Computed values

benitoite-type BaSi4O9 by r2SCAN -> Fröhlich α for holes 6.9, Fröhlich α for electrons 3.0
NaYP2S6 (P-1, No. 2) by r2SCAN -> Fröhlich α for holes 3.4, Fröhlich α for electrons 2.6
ordered Mg0.5Cd0.5Se (R3m, No. 160) by r2SCAN -> Fröhlich α for holes 1.3, Fröhlich α for electrons 0.57
Cu2ZnSiS4 (Pc) by r2SCAN -> Fröhlich α for holes 0.78, Fröhlich α for electrons 0.31